At the GGA-PBE level, hexagonal TiMoN$_{2}$ (P$\bar{6}$m2) (uniaxial strain ∥ [0001]: +0.5%) shows a lattice parameter a of 2.878 Å, a lattice parameter c of 11.11 Å, a ρ$_{calc}$ of 7.162 g/cm³, a mean NN distance of 2.156 Å, a shortest N–X distance (X in the first shell) of 2.132 Å and a longest N–X distance (X = first-shell neighbor) of 2.198 Å.
According to r²SCAN, orthorhombic ordered Cd$_{0.25}$Mg$_{0.25}$Zn$_{0.5}$Se$_{0.5}$Te$_{0.5}$ (Cmm2) has a harmonic mean of the directional hole effective masses of 0.305 m₀.
At the vdW-DF level, trigonal Sn$_{6}$S (P$\bar{3}$1c) (under biaxial strain of -1% in the (0001) plane) shows a density of states within about 0.4 eV of the Fermi energy of 0.501 states/eV per atom.
At the mBJ level, monoclinic InGa$_{3}$Al$_{2}$N$_{6}$ (Cm) (under biaxial strain of +2% in the (001) plane) (remark: doubtful) shows a harmonic mean of the directional hole effective masses of 0.833 m₀.